Calculated properties

InSb3Se2Te4, free-standing 2D crystal | GGA-PBE | mean NN distance 2.917 angstrom | vertical distance between the top and bottom atoms 7.014 angstrom | unit-cell edge length a 4.220 angstrom | length of lattice vector b 7.350 angstrom | ⟨d⟩ from the In site to its 6 NNs 2.945 angstrom
HfS2, sheet | GGA-PBE | mean NN distance 2.552 angstrom | vertical distance between the top and bottom atoms 2.889 angstrom | unit-cell edge length a 3.643 angstrom | ⟨d⟩ from the Hf site to its 6 NNs 2.552 angstrom
GaIn3N4 in Pm, +2% biaxial strain in the (001) plane, other dimensions held | GGA-PBE | mean NN distance 2.102 angstrom | shortest N–neighbor distance in the first coordination shell 2.003 angstrom | longest N bond length in the first coordination shell 2.253 angstrom
Li3AsO4 in No. 139, in the Li3TaO4 lattice | GGA-PBEsol | mean NN distance 1.940 angstrom | ⟨d⟩ from the As site to its 6 NNs 1.944 angstrom
InTe in No. 194, in the InSe lattice | r²SCAN+D3(BJ) | mean NN distance 2.716 angstrom | ⟨d⟩ from the Te site to its 3 NNs 2.755 angstrom
MoWTaN3 in No. 156, biaxially strained by +2% in the (0001) plane, cell otherwise fixed | GGA-PBE | mean NN distance 2.219 angstrom | shortest Mo–neighbor distance in the first coordination shell 2.252 angstrom | longest Mo bond length in the first coordination shell 2.258 angstrom
L12 Cu3Au in No. 221, +1.5% [110]/[001] shear strain | GGA-PBEsol | mean NN distance 2.624 angstrom | shortest Cu–neighbor distance in the first coordination shell 2.624 angstrom | longest Cu bond length in the first coordination shell 2.652 angstrom
Cr2Ti2ZrN5 in No. 160, +3% [0001] uniaxial strain, lateral dimensions fixed | GGA-PBE | mean NN distance 2.135 angstrom | shortest Cr–neighbor distance in the first coordination shell 2.101 angstrom | longest Cr bond length in the first coordination shell 2.131 angstrom
CuAu-ordered GaSb0.5As0.5, +2.25% [110]/[001] shear strain | GGA-PBE | mean NN distance 2.557 angstrom | shortest Ga–neighbor distance in the first coordination shell 2.527 angstrom | longest Ga bond length in the first coordination shell 2.661 angstrom
In8Te3Se3S2 in No. 156, +2.4% [1-100] uniaxial strain, lateral dimensions fixed | PBE+D3(BJ) | mean NN distance 2.713 angstrom | shortest S–neighbor distance in the first coordination shell 2.600 angstrom | longest S bond length in the first coordination shell 2.620 angstrom
SnS2, sheet, +2% uniaxial strain along a shortest lattice vector | GGA-PBEsol | mean NN distance 2.556 angstrom | vertical distance between the top and bottom atoms 2.929 angstrom | shortest Sn–neighbor distance in the first coordination shell 2.556 angstrom | longest Sn bond length in the first coordination shell 2.585 angstrom | lateral strain ε_lat (in-plane) -0.489 %
NiCo3Ir2 in No. 12, +2.4% [001] uniaxial strain, lateral dimensions fixed | GGA-PBEsol | mean NN distance 2.533 angstrom | shortest Ir–neighbor distance in the first coordination shell 2.540 angstrom | longest Ir bond length in the first coordination shell 2.685 angstrom
AuAlH4 in Cmmm, on the lattice of AuGaH4 | rev-vdW-DF2 | mean NN distance 1.640 angstrom | ⟨d⟩ from the Al site to its 2 NNs 1.598 angstrom
In3AlSc2N6 in No. 12, +3.38% [100]/[010] shear strain | r²SCAN | mean NN distance 2.177 angstrom | shortest Sc–neighbor distance in the first coordination shell 2.202 angstrom | longest Sc bond length in the first coordination shell 2.279 angstrom
Sn4NbSc in No. 97, biaxially strained by +1.5% in the (110) plane, cell otherwise fixed | GGA-PBEsol | mean NN distance 2.937 angstrom | shortest Sn–neighbor distance in the first coordination shell 2.974 angstrom | longest Sn bond length in the first coordination shell 3.740 angstrom
Ru2CoNiSi8 in Cm, -3% uniaxial strain along [001], other dimensions held | r²SCAN | mean NN distance 2.274 angstrom | shortest Ni–neighbor distance in the first coordination shell 2.251 angstrom | longest Ni bond length in the first coordination shell 2.368 angstrom